DFT results

| Compound | Case | Theory | Lattice constant a [Å] | Density [g/cm³] | Mean distance to the nearest neighbour [Å] | Shortest distance from As to its first shell of neighbours [Å] | Longest distance from As to its first shell of neighbours [Å] | Strain normal to the (111) plane [%] | observed |
|---|---|---|---|---|---|---|---|---|---|
| aluminum arsenide | +0.8% (111) biaxial strain | PBEsol | 5.707 | 3.642 | 2.463 | 2.463 | 2.474 | -0.431 | unstrained AlAs (zincblende, F-43m): a = 5.661 Å (298 K), density = 3.7 g/cm³ (298 K) |